## bixbyite In₂O₃ [Ia-3, No. 206], missing O atom neighboring an interstitial H atom, M_tot = 0 μ_B at q = +3, M_tot = 1 μ_B at q = +2
r2SCAN results
remark: one charge is never the lowest (negative U); the pair isn't bound at some charges; such energies were too low in their lab check
vertical absorption energy for exciting an electron from the defect at charge +2 to the conduction band: 0.65 eV

## reaction cyclo[C(C(C)(CH2))CCC(CH2)CHCH]* → cyclo[C(CC)CCC(CH2)CHCH]* + CH2* on Ru(10-15)
harmonic transition-state theory on r²SCAN+rVV10//rev-vdW-DF2 results
remark: the same calculation in rev-vdW-DF2 missed its lab check on barriers
decadic logarithm of the forward rate coefficient in s⁻¹ at 200 °C: -1.9
decadic logarithm of the forward rate coefficient in s⁻¹ at 300 °C: 0.8
decadic logarithm of the forward rate coefficient in s⁻¹ at 400 °C: 2.6
log10 of the reverse rate constant in s⁻¹ at 300 °C, per site at unit coverages: 1.6

## CF2 adsorbed on amorphous HfO2 with 6.7 F per nm², coverage 0.84 per nm², intact
ωB97M-V//r²SCAN+rVV10 results
remark: not checked against measurements; one small patch, and a learned potential made the glass; the surface is metastable, as it has a lower form; at best metastable, as a reacted form is lower in r2SCAN+rVV10; a bond of the surface opens
adsorbate binding energy Eb (more negative = stronger binding): -1.25 eV

## bare Mo(110), bis(acetylacetonato)dioxomolybdenum adsorbed on a full inhibitor layer of acetic acid (bound by AcOH → C2H3O* + O* + ½ H2; 3.9 per nm²), less one molecule per cell,, 1.54 nm² cell
transition-state theory on optB88-vdW//r²SCAN+rVV10 results
remark: not checked against measurements; with estimated vibrations
Arrhenius activation energy for molecular desorption (250 °C): 3.31 eV
log10(k_des/s⁻¹) for molecular desorption at 150 °C: -17.3
log10(k_des/s⁻¹) for molecular desorption at 250 °C: -9.7
log10(k_des/s⁻¹) for molecular desorption at 350 °C: -4.6

## bilayer of α-In2Se3-type Ga2S3 (fourfold side down) in AbBcA BaAcB stacking, stacking notation starts at the bottom, capitals mark anions
r²SCAN+rVV10 results
remark: not checked against measurements
vacuum-aligned VBM (top-side vacuum, at fractional distance 0.31 from Γ to M): -7.160 eV
projected weight of the highest-energy valence band state on layer 1 from the bottom: 0.00 %
projected weight of the highest-energy valence band state on layer 2 from the bottom: 100 %
CBM energy at the M point referenced to the top-surface vacuum level: -6.520 eV
CBM weight on layer 1 from the bottom: 98 %
CBM weight on layer 2 from the bottom: 2 %

## a single Sn adatom on bare NiSi(010), in the setting Pnma, whose b is the shortest axis, including any reaction with the surface
r²SCAN+rVV10 results
remark: this method missed its lab check; may include a change of the surface itself; it reacts with the surface, and a lower structure may well be missing; the thin slab distorts; the surface is metastable, as it has a lower form
adatom adsorption energy vs. free atom, sign chosen so that positive means bound: 4.39 eV

## shorted TiN/BaTiO₃/TiN ferroelectric capacitor (tetragonal P4mm film, all layers (001)-oriented), 17 cation planes thick, ending in BaO, rock-salt TiN strained to fit the film, abrupt single-domain model
LDA on r²SCAN+rVV10 geometries results
remark: the same calculation in r2SCAN+rVV10 missed its lab check; the electrode is strained by up to 6.1%; carriers spilled into the film in r2SCAN+rVV10, so barriers and fields reflect a pinned band edge, not the interface; includes any change in the interface's bonding
electron barrier change ΔΦn upon polarization switching (away from the electrode minus toward it): -0.48 eV

## product complex of the gas-phase reaction Hf(N(CH3)2)4 + cyclo[NHSiH2NHSiH2] → Hf(cyclo[NSiH2NHSiH2])(N(CH3)2)3 + HN(CH3)2, singlet; second reactant: a molecular model of a silazane ring of two Si; surface modeled: silicon nitride
ωB97X-D3(BJ) results
r_H–N (bond formed during the reaction): 1.02 Å
MBO of the H–N bond that forms in the reaction: 0.93

## α-quartz SiO₂, interstitial Au atom
r²SCAN with HSE06 band edges results
remark: a lower state may be missing; such peaks were too low in GaN
luminescence band maximum for radiative capture of a hole by the defect with charge -1: 3.85 eV

## monoclinic Hf₀.₅Zr₀.₅O₂ (P21/c) alloyed with Ti at 6.25% of the metal sites, in-plane lattice fixed to the polar phase's (001) plane at +2% biaxial strain, most stable orientation of this phase, one Hf₁₅Zr₁₅Ti₂O₆₄ special quasirandom structure
PBEsol results
remark: not checked against measurements
energy relative to the polar orthorhombic Pca2_1 film: -86.5 meV per formula unit

## single copper adatom at the B-type step edge, with its triangular microfacet, on aluminum (111)
transition-state theory on RPBE with r²SCAN+rVV10's prefactor results
remark: the same calculation in r2SCAN+rVV10 missed its lab check on barriers; only a scale, as the barrier is under 3 kT
per-path rate constant for adatom hopping on the terrace at 25 °C: 5.1e+11 s⁻¹
per-path rate constant for adatom hopping on the terrace at 100 °C: 7.2e+11 s⁻¹
per-path rate constant for adatom hopping on the terrace at 250 °C: 1.1e+12 s⁻¹
per-path rate constant for adatom hopping on the terrace at 400 °C: 1.3e+12 s⁻¹

## CaCu₂Ge₂ [I4/mmm, No. 139]
RPBE results
remark: not checked against measurements
total Fermi surface area, summed over both spins: 23.9 Å⁻²
Fermi velocity averaged over the Fermi surface: 8.74 ×10⁵ m/s
g(EF), electronic density of states per atom at the Fermi level: 0.320 states/(eV atom)

## amorphous phase of Si₃N₄, reaction Si-N + H2S → Si-SH + H-N of one molecule with one Si-N bond, for one 1.78 Å Si–N bond chosen for its low-energy transition state, attacked Si coordinated by 4 N, leaving N by 3 Si, Si–N–Si angles 108° and 112° to that bond
PBE0-D3(BJ) on r²SCAN+rVV10 geometries results
remark: the same calculation in r2SCAN+rVV10 missed its lab check on reaction energies; a learned potential made the glass; other bonds change too; the molecule splits at another bond first; the attacked bond doesn't fully break
E(product) − E(empty glass) − E(free molecule): 1.77 eV

## ionizing electron–CF₃COOH collision in the gas phase that yields the CF₃CO cation, a neutral OH fragment and 2 free electrons, parent molecule: trifluoroacetic acid
r²SCAN-D4//ωB97X-D3(BJ) results
thermodynamic energy threshold E_thr at 0 K: 13.29 eV

## the aqueous cleavage of the Si-O bond of Si(OH)3-OSiH3 (a cluster model of SiO2) by HF, 2 further explicit waters, etchant at 1 mol/L, associative path
ωB97M-V/SMD//B3LYP-D4 results
remark: this method missed its lab check
electronic energy of the exit-channel complex relative to the separated-reactant asymptote: -51.3 kJ/mol

## gaseous Fe(NO)2, name: dinitrosyliron
ωB97X-D3(BJ) results
Fe(center)–N(ligand) distance: 1.762 Å
N–Fe–N valence angle: 180 deg

## V_O with added Cl near the a-SiO₂/a-InGaZnO₄ interface, 1.3 angstroms inside the InGaZnO₄ (amorphous) from interface 1
HSE06 results
remark: one site in one model; not checked against measurements
detachment energy of chlorine as a free atom, with the charge state staying at +1: 3.92 eV

## diamond cubic Si, Al-vacancy complex, charge -2, spin 1/2, about C2h symmetry, nucleus: Si with 4 Si at 2.36 to 2.39 Å, 4.02 Å from the atom with the most spin, mean of 4 alike
r²SCAN on HSE06 geometries results
local spin population from Voronoi analysis: 0.010 electrons

## dissociative attachment of an electron to an isolated Rh(OH) molecule yielding OH⁻ and atomic Rh
r²SCAN-D4//ωB97X-D3(BJ) results
remark: not checked against measurements; a ground state's spin is unsure; an atom's spin-orbit lowering may be too small
thermodynamic energy threshold E_thr at 0 K: 1.44 eV

## first intermediate in the aqueous cleavage of the Si-C bond of Si(CH2SiH3)2(OH)-CH2SiH3 (a cluster model of SiC or SiCO) by acid hydrolysis with H3O⁺, 3 further explicit waters, etchant at 1 mol/L, dissociative path; at this point: with the bond whole
B3LYP-D4/C-PCM results
interatomic distance r(Si-C) for the bond to the departing group: 2.462 Å

## non-crystalline In–Ga–Zn oxide with [In]:[Ga]:[Zn] = 2:2:1, In atom (with a share of the trapped electrons; neighbours O at 2.11, 2.21, 2.27 and 2.27 Å; nearest metal Ga at 2.58 Å; 4.55 Å from the defect) at interstitial H (charge -1; as a hydroxyl; nearest metals Zn at 2.4 Å, Ga at 2.5 Å, In at 2.5 Å, In at 3.0 Å and Ga at 3.2 Å)
LAK on r²SCAN geometries results
remark: such values missed their lab check, which had only other elements; a learned potential made the glass; it may ionize in a larger cell; metals trap two of the electrons, and in HSE06 such forms are almost never as stable as charge +1
¹¹⁵In quadrupolar coupling constant C_Q: -342 MHz
asymmetry parameter η of the electric field gradient tensor: 0.46

## W [Im-3m, No. 229], Si_W at the unstable stacking fault along the 1/2[1-11] slip path on (110)
RPBE on r²SCAN geometries results
remark: not checked against measurements
segregation energy at the site closest to the fault plane (negative = bound): -0.807 eV

## gas-phase reaction InCl2(Me-amd) → InCl2 + Me-amd, Me-amd: N,N'-dimethylacetamidinato
a collision-limit estimate on ωB97M-V//PBE0-D3(BJ) results
remark: not checked against measurements
log10 k∞ (s⁻¹), upper bound, 200 °C: -18.3
log10 k∞ (s⁻¹), upper bound, 300 °C: -11.7
log10 k∞ (s⁻¹), upper bound, 400 °C: -7.0

## the aqueous cleavage of the Si-Cl bond of Si(SiH3)3-Cl (a cluster model of silicon after a halogen's etch) by acid hydrolysis with H3O⁺, 3 further explicit waters, etchant at 1 mol/L, associative path
DLPNO-CCSD(T)/CBS//B3LYP-D4 plus ωB97M-V/SMD solvation results
remark: this method missed its lab check; probably too high, as the hydronium must stay beside the bond
largest free energy barrier at 25 °C measured from the reactants or any preceding minimum: 92.9 kJ/mol
log10 of the per-bond transition state theory rate in s⁻¹ at 25 °C in 1 M etchant: -3.5